Within DFT-r2SCAN, S on O's site in monoclinic HfO2 [P21/c] (on the O site with 3 Hf neighbours at a mean 2.08 Å, net spin 1 μB at charge +1 and 0 μB at charge 0) (remark: it has rearranged away from the named sites; one charge is never the lowest (negative U); such energies were too low in their lab check) is found to have a photon energy of vertical emission on electron capture at charge +1, if radiative of 2.48 eV and an optical ionization energy (vertical) for electron detrapping from charge 0 of 4.57 eV.

Within transition-state theory on rev-vdW-DF2//r²SCAN+rVV10, the reaction MoO2Cl2 → MoO2Cl* + Cl* at a full inhibitor layer of trimethoxy(propyl)silane (bound by Si(nPr)(OMe)3 → SiC5H13O2* + CH2O* + ½ H2; 2.0 per nm²), less one molecule per cell, on clean molybdenum (110) surface (cell footprint 1.54 nm², gas pressure set to 10 Pa) (remark: not checked against measurements; an unconfirmed saddle; the product can fall back, so it assumes a further step that takes 1 s; with estimated vibrations) is found to have a log₁₀ of the net reaction rate per surface site (s⁻¹) at 250 °C, side reactions ignored of 1.9, a log₁₀ of the net reaction rate per surface site (s⁻¹) at 400 °C, side reactions ignored of 1.5 and a log₁₀ of the net reaction rate per surface site (s⁻¹) at 550 °C, side reactions ignored of 1.2.

Within DFT-r2SCAN, an O atom (bonded to 2 In and 2 Zn at 2.01 to 2.20 Å) in amorphous InGaZnO4 with a low mass density of 5.24 g cm⁻³ (quenched sample no. 4, free of defects) (remark: such values missed their lab check; a learned potential made the glass) is found to have a ¹⁷O NMR quadrupolar coupling parameter C_Q of 3.06 MHz and an EFG tensor asymmetry of 0.46.

the gas-phase ion-pair formation e⁻ + Mo(NtBu)2(NH2) → Mo(NtBu)2⁺ + NH2⁻ + e⁻ was studied in ωB97M-V//ωB97X-D3(BJ) (remark: not checked against measurements), where its thermochemical reaction threshold ΔE(0 K) equals 9.66 eV.

Within rev-vdW-DF2, one lead atom on free-standing monolayer 1H-TaS2 with one tantalum vacancy (at its adsorption site) (remark: the same calculation in r2SCAN+rVV10 missed its lab check) is found to have a magnitude of z relative to the sheet midplane of 2.95 Å.

the gas-phase dissociation MeOH → CH3 + OH (parent molecule: methanol) was studied in B2GP-PLYP-D3(BJ)//ωB97X-D3(BJ) (remark: not checked against measurements), where its bond dissociation energy D_0 equals 3.79 eV.

Within DFT-PBEsol, the band of the twist of SiH2 bonded to I and O (mixed with the rock of SiH2 bonded to I and O; one mode per cell) at the reacting site before the step O-SiH2I* + H2O → O-SiH2(OH)* + HI (earlier: SiH2I2 binds at O-H and loses I as HI) on hydroxylated α-cristobalite SiO2(101) (single silanols, 4.9 OH/nm²) (computational cell 1.6 nm² in area) (remark: such values missed their lab check in r2SCAN+rVV10) is found to have a harmonic vibrational wavenumber ν̃ of 690 cm-1.

Within DFT-r2SCAN, Ru segregant at the Σ11 (113)[1-10] STGB in fcc Rh (substitutional at a Rh site 2.3 Å from the GB plane, one solute per 0.84 nm²) (remark: this method missed its lab check) is found to have an E_seg vs. substitutional solute in bulk Rh (E_seg < 0: segregation favored) of -0.01 eV.

Within PBEsol at r²SCAN's lattice, a nearest-neighbor F_i–F_i pair in diamond cubic Si (charge 0, C2h symmetry, local vibrational mode: the 2nd highest of 2 found about its light atoms, shared by the defect's F and F) (remark: further local modes may be missing) is found to have a vibrational wavenumber in the harmonic approximation using a cell with 64 sites and a single k point of 533 cm-1.

Within DFT-r2SCAN, an In atom (neighbours O at 2.06, 2.15, 2.19, 2.23, 2.25 and 2.34 Å; nearest metal Zn at 3.01 Å; 4.73 Å from the defect) at an O vacancy (charge +1; the missing O was bonded to 2 In and 2 Zn; nearest metals In at 2.0 Å, Zn at 2.0 Å, In at 2.5 Å, Zn at 2.6 Å and Zn at 3.5 Å) in amorphous In-Ga-Zn oxide (In:Ga:Zn = 1:1:2) (remark: a learned potential made the glass; this form is never the stable one in HSE06) is found to have a s-like net spin within the atom's PAW radius of 0.002 electrons, a p spin population ρp inside the atom's PAW sphere of 0.000 electrons and a spin-up minus spin-down d occupation in the atom's PAW sphere of 0.000 electrons.

the 4H polytype of SiC (P6₃mc) with tellurium substituted for 6.25% of its carbon atoms (3.0×10²¹ dopants per cm³) (ordered array of neutral impurities on hexagonal (h) sites, 4 nearest-neighbor Si, pure host's r2SCAN lattice, local symmetry 3m, spin-orbit coupling neglected) was studied in LAK on r²SCAN geometries (remark: not checked against measurements; another form is close in energy, and other methods may prefer it; the valence band edge is ill-defined), where its calculated mean energy of the lowest impurity band in the gap (above the valence band edge) equals 0.37 eV, its calculated bottom of the lowest impurity band in the gap (above the valence band edge) equals -0.59 eV, its calculated top of the lowest impurity band in the gap (above the valence band edge) equals 1.16 eV, its filling of the lowest impurity band in the gap equals 100 %, its share on Te of the lowest impurity band in the gap equals 38 % and its share on Te's neighbors of the lowest impurity band in the gap equals 18 %.

BS(g) + e⁻ → B(g) + S⁻(g) was studied in PBE0-D3(BJ)//ωB97X-D3(BJ) (remark: not checked against measurements), where its thermochemical reaction threshold ΔE(0 K) equals 3.84 eV.

Within rev-vdW-DF2, the reaction cyclo[C(CH2CH3)CH2CHCHCHCH]* → PhEt* + H* on Ru(0001) (PhEt: ethylbenzene) is found to have a TS C···H distance (bond cleavage) of 1.66 Å, a magnitude of the imaginary frequency at the transition state in the rigid-slab approximation of 849 cm-1, a Bader charge on the adsorbate in the transition state (net) of -0.40 e and a zero-point vibrational energy correction to the forward reaction barrier of -0.12 eV.

the gas-phase ligand exchange TiCl4 + SiH3N(CH3)2 → Ti(N(CH3)2)Cl3 + SiH3Cl was studied in ωB97X-D3(BJ), where its ΔS‡ (298 K, 1 bar, singlet path, vs. separated reactants) equals -192.1 J/(mol K) and its ΔZPE‡ (singlet, relative to separated reactants) equals 7.7 kJ/mol.

Within harmonic transition-state theory on rev-vdW-DF2, the reaction Ta(NH2)Cl2* → TaCl2* + NH2* on N-terminated ε-TaN(10-11) (remark: this method missed its lab check on barriers) is found to have a log10 k_fwd (s⁻¹) at 200 °C of 6.2, a log10 k_fwd (s⁻¹) at 300 °C of 7.5, a log10 k_fwd (s⁻¹) at 400 °C of 8.4 and a log10 of the reverse rate constant in s⁻¹ at 300 °C, per site at unit coverages of 4.5.

A surface O atom (bonded to 2 Zr, and to Zr of the adsorbate; 0.1 Å above the adsorbate-free surface's top heavy atom) beside reacted Zr(NMe2)4 (split into C6H18N3Zr (on O and Zr) and C2H6N (on Zr)) on bare monoclinic ZrO2(-111) (coverage 0.75 per nm²) was studied in r²SCAN on r²SCAN+rVV10 geometries (remark: other products may be lower), where its atoms-in-molecules (AIM) charge on O in the ground state equals -1.27 e and its atoms-in-molecules (AIM) charge on O with the core vacancy present and its charge counted equals -0.80 e.

Within CCSD(T)//ωB97X-D3(BJ), the gas-phase ion-pair formation e⁻ + RuMeCl → RuMe⁺ + Cl⁻ + e⁻ (remark: not checked against measurements; a ground state's spin is unsure) is found to have a thermochemical reaction threshold ΔE(0 K) of 7.65 eV.

single Ca adatom on a free-standing pristine 1H-MoTe2 monolayer (at its adsorption site) was studied in r²SCAN+rVV10, where its net atomic charge of Ca from Bader analysis equals 1.14 e, its μ_Ca (Hirshfeld) equals 0.47 μB, its net spin moment equals 2 μB and its shortest Ca-Te distance equals 3.02 Å.

The point defect N_i in monoclinic Ga2O3 (spin state with total moment 1 μB for defect charge +2 and 2 μB for defect charge +1, metastable form of the defect at charge +2) was studied in DFT-HSE06 (remark: the host also self-traps holes; such energies were too low in their lab check), where its vertical photoionization energy for hole emission from charge state +2 equals 3.13 eV.

Within DFT (LDA), bilayer 3R-MoS2 with stacking sequence AbA-BcB from bottom to top (with +2% biaxial strain applied, stacking notation starts at the bottom, capitals mark anions) (remark: not checked against measurements) is found to have a VB edge position relative to E_vac on the upper side of -5.510 eV and a conduction band edge with respect to the vacuum level above the slab of -4.727 eV.

gaseous WFCl (name: chlorofluorotungsten) was studied in B2GP-PLYP-D3(BJ)//ωB97X-D3(BJ) (remark: the singlet is spin-contaminated, so the true gap is probably about twice this; a ground state's spin is unsure), where its singlet–triplet electronic energy gap (ES − ET) equals 0.28 eV.

Within PBEsol on r²SCAN geometries, Co in solid solution in Cu [Fm-3m] (remark: the same calculation in r2SCAN missed its lab check on differences between solutes) is found to have an activation energy for vacancy-mediated diffusion at equilibrium, referenced to the most stable site of 2.26 eV.

Within DFT-HSE06, the point defect Ta_i in β-Si3N4 (charge +1, spin 1, about S6 symmetry, nucleus: Ta with 6 N at 2.40 to 2.41 Å, part of the defect and with the most spin) (remark: transition-metal guests' couplings missed their lab check; the orbital term is left out, and may be large; the isotropic part lacks core polarization; in a test radical the isotropic part was over 25% off the all-electron value) is found to have an anisotropic hf constant b(¹⁸¹Ta) (defined by A∥ = a + 2b) of -0.72 MHz.

Within HSE06 (partly with r²SCAN force constants) + T-matrix, the point defect Ta_Ga in zinc blende GaP [F-43m] (charge q = 0, 2S = 2) (remark: not checked against measurements; leaves out scattering by the defect's spin or reorientation; from a small supercell, whose images affect the defect strongly) is found to have a resonance frequency for phonon scattering of 2.2 THz.

Within HISS + transition-state theory with a kT/h prefactor, an O vacancy near the interface of amorphous SiO2 on amorphous InGaZnO4 (model 2) (6.6 Å into the amorphous InGaZnO4 from interface 1, total charge +1, reaction: H in the O vacancy → the vacancy + H on a nearby anion) (remark: one path at one site in one model; the products have a lower arrangement; not checked against measurements) is found to have a log10 of the ZPE-corrected reverse rate constant in s⁻¹ at 125 °C of -1.7 and a log10 of the ZPE-corrected reverse rate constant in s⁻¹ at 400 °C of 4.5.

Within r²SCAN+rVV10, single Sn atom on freestanding 1H-MoSe2 monolayer with one Se vacancy in the top Se layer (remark: not checked against measurements; assumes that the spin changes freely) is found to have an out-of-plane diffusion barrier across the sheet from the top side, from the landing site of 5.84 eV and a bottom-to-top penetration barrier (Eb) from the as-landed adsorbed state of 3.68 eV.

Within rev-vdW-DF2, the surface reaction TiHF3* + H* → TiF3* + H2* on the Al-terminated Al3Ti(110) surface (remark: this method puts whole depositions too far uphill) is found to have a ΔEr (each adsorbed species calculated separately) of 0.76 eV.

Within ωB97X-D3(BJ), the product complex of the gas-phase reaction HfCp2Cl2 + HOSiH2OSiH2OH → Hf(OSiH2OSiH2OH)CpCl2 + CpH (singlet; second reactant: a molecular model of a pair of neighbouring silanols; surface modeled: silica) is found to have a hafnium–carbon distance for the bond that the reaction cleaves of 3.39 Å, a bond order (Mayer) of the Hf–C bond broken on going from reactants to products of 0.17, a hydrogen–oxygen distance for the bond that the reaction cleaves of 2.64 Å, a bond order (Mayer) of the H–O bond broken on going from reactants to products of 0.00, a Hf–O separation for the bond created by the reaction of 1.98 Å and a Mayer bond order for the hafnium–oxygen bond established in the course of the reaction of 0.93.

A Zn atom (bonded to 5 O at 1.98 to 2.34 Å) in amorphous indium gallium zinc oxide with an atomic ratio of In:Ga:Zn = 1:3:6 (quenched sample no. 2, free of defects) was studied in DFT-r2SCAN (remark: such values missed their lab check; a learned potential made the glass), where its ⁶⁷Zn NQCC (C_Q) equals -25.7 MHz and its EFG tensor asymmetry equals 0.75.

Within DFT-PBEsol, a zb-AlN supercell whose cation sublattice is 8.33% beryllium and whose anion sublattice is 8.33% oxygen (zero pressure, one Al44Be4N44O4 SQS) (remark: not checked against measurements) is found to have a unit-cell parameter a of 4.346 Å.

Within DFT (LDA), antipolar orthorhombic (Pbca) Hf0.5Zr0.5O2 with S on 3.12% of the anion sites (zero pressure, one Hf16Zr16O62S2 SQS) (remark: not checked against measurements) is found to have an E − E_Pca2_1 of -21.6 meV per formula unit.

interstitial oxygen in amorphous indium gallium oxide (In:Ga = 2:1) (site hosting a peroxide (O₂²⁻) unit at defect charge 0, one O lying 2.15 and 2.15 Å from two In atoms, the other 1.93 Å from Ga and 2.30 Å from In) was studied in DFT-HSE06 (remark: a learned potential made the glass; not checked against measurements, and a related check on crystals missed; one site in one model), where its charge-state transition level (2−/0) referenced to the VBM equals 2.02 eV.